According to r2SCAN on HSE06 geometries, the nitrogen–hafnium complex (N_O–Hf_Al) in alpha-Al₂O₃ (charge +1, spin 1/2, about C1 symmetry) has a sum of Al atomic spin populations of 0.00 electrons, a sum of Hf atomic spin populations of 0.01 electrons, a sum of N atomic spin populations of 0.79 electrons and a sum of O atomic spin populations of 0.19 electrons.